First-principles data

formula	case	theory	remark	electron binding energy of occupied level 2, numbered downward from the highest with degenerate levels taken together [eV]	electron binding energy of occupied level 3, numbered downward from the highest with degenerate levels taken together [eV]	electron binding energy of occupied level 4, numbered downward from the highest with degenerate levels taken together [eV]	electron binding energy of occupied level 5, numbered downward from the highest with degenerate levels taken together [eV]	electron binding energy of occupied level 6, numbered downward from the highest with degenerate levels taken together [eV]	electron binding energy of occupied level 7, numbered downward from the highest with degenerate levels taken together [eV]
gaseous Ga(O)Me	name: methyloxogallium	G0W0@ωB97X-D3(BJ)//ωB97X-D3(BJ)	not checked against measurements	11.0	14.1	15.6	23.6	25.0	27.0